Computed values

a V_As–2F complex near the Al<sub>2</sub>O<sub>3</sub>/As-terminated GaAs(001) interface (0.7 Å inside the GaAs from interface 1, where its top As-terminated (001) surface meets Al<sub>2</sub>O<sub>3</sub>) was studied in hybrid DFT (HSE06) (remark: one site in one model; a metastable level; this method missed its lab check), where its 0/-1 trap level above the GaAs valence band edge equals 0.67 eV.